DFT results

Fm-3m Ag(100) on Immm K2PtS2(011) | r²SCAN+rVV10 (remark: this method failed a lab check: work of separation) | ideal work of separation (W_sep) 0.607 J m-2
F-43m AlAs(110) on top of Fm-3m LuN(100) | r²SCAN+rVV10 with HSE06 band edges | valence band offset Ev(film) − Ev(substrate) 0.364 eV | conduction band offset Ec(film) − Ec(substrate) 1.28 eV
monolayer BiOI on a W(111) electrode | r²SCAN+rVV10 (remark: the sheet didn't stay whole) | unrelaxed work of adhesion 0.903 J m-2 | interlayer spacing at the contact 2.54 Å | work function Φ of the contact 4.29 eV | vacuum-level shift ΔE_vac upon sheet adsorption -0.147 eV
I4/mmm Nd2O2Te(103) on top of F-43m GaAs(110) | r²SCAN+rVV10 with HSE06 band edges (remark: 4f levels left out) | valence band offset Ev(film) − Ev(substrate) -0.239 eV | conduction band offset Ec(film) − Ec(substrate) 0.628 eV
Fd-3m LuIr2(111) on a P63/mmc WSe2(0001) substrate | r²SCAN+rVV10 (remark: this method failed a lab check: work of separation) | ideal work of separation (W_sep) 1.06 J m-2
Cd on BeTe(110) | r2SCAN | specific interface energy γi 0.206 J m-2
Fm-3m Mg2Si(111) on I-42d CaGeN2(001) | r²SCAN+rVV10 | ideal work of separation (W_sep) 1.56 J m-2 | minimum distance across the interface d_min 1.85 Å | potential step due to the interface dipole 0.138 eV
amorphous SiO2–AuMo interface | r2SCAN (remark: a learned potential made the glass) | eWF 4.25 eV | separated-electrode WF 4.61 eV | unrelaxed W_sep 0.214 J m-2